First-principles data

We ran r2SCAN+SOC on B4Ca2Ir5 (Fmmm) and found that its electronic DOS in a window of about ±0.4 eV centered on the Fermi energy is 0.317 states/eV per atom. When an ultrathin sheet of MnTe2 (P-3m1) (1 monolayer) is calculated with LDA, the work function φ is 4.85 eV. We ran BEEF-vdW on Al4Ir2Rh (P2/m) and found that its electronic DOS in a window of about ±0.4 eV centered on the Fermi energy is 0.406 states/eV per atom and its ΔE_mix vs. R-3m Ir3Al4 and R-3m Rh3Al4 is 7.870 meV per atom. We ran r2SCAN on Al5GaIn2N8 (Cm) and found that its unit-cell parameter a is 11.85 angstrom, its lattice parameter b is 3.208 angstrom and its c is 11.21 angstrom. We ran HSE06 on a neutral Cl vacancy (site 4 of 6) in MoNCl3 (P-1) (40-atom cell) and found that its calculated largest gap near EF is 1.580 eV, its calculated E_LUMO − E_HOMO is 1.037 eV and its total spin moment ms of the cell is 1 μB. When a Se-for-S substitution (SeS) (next to 1 In, 2 Mg and 1 Sc) in InMgS4Sc (Imma) (1 of 16 replaced) is calculated with PBEsol0, the calculated largest gap near EF is 2.167 eV and the calculated E_LUMO − E_HOMO is 2.167 eV. We ran r2SCAN on a neutral Ti-on-W antisite in Nb2WTiC4 (R3m) (32-atom cell) and found that its average outward displacement of the defect's nearest neighbors is -0.005 angstrom and its maximum host-atom displacement is 0.088 angstrom. When the (10-10) surface of HfPtGe (P-62m) (11.6 Å film) is calculated with HISS, the calculated E_gap is 0.00 eV. We ran PBEsol on Sc2Co2Si (Immm) and found that its elastic-constant Debye temperature TD is 394.5 K. When a Ta-for-Nb substitution (TaNb) in Al11NbTi4 (P4mm) (1 of 4 replaced) is calculated with r2SCAN, the electronic DOS in a window of about ±0.4 eV centered on the Fermi energy is 0.398 states/eV per atom. When a F-for-O substitution (FO) in ilmenite-type CdO3Sn (1 of 24 replaced) is calculated with PBEsol, the ΔE_sub is -0.47 eV. We ran r2SCAN+rVV10 on IrCoGa2 (P4/mmm) and found that its ΔEf is -0.34 eV per atom. We ran PET-OMAD-S (machine-learned potential) on Hg2Zn3Se3STe (Pm) and found that its incompressibility is 55 GPa. When Ta substituting for Sc in Sc2ZrCo3 (P4/mmm) (1 in 8) is calculated with PBEsol, the electronic DOS in a window of about ±0.4 eV centered on the Fermi energy is 0.780 states/eV per atom, the spin polarization near EF is 5.19 % and the maximum local spin moment is 0.610 μB. We ran HISS on the neutral Hf vacancy (VHf) in C5HfNb2Ti2 (R3m) (40-site supercell) and found that its electronic DOS in a window of about ±0.4 eV centered on the Fermi energy is 0.193 states/eV per atom. We ran PBEsol on Pd substituting for Cu (next to 6 Co and 6 Cu) in Co3Cu5 (R-3m) (5% Pd) and found that its unit-cell parameter a is 2.486 angstrom, its c is 49.83 angstrom, its average of the 12 shortest interatomic distances from the doping site is 2.524 angstrom and its change in average atomic volume is 1.170 %.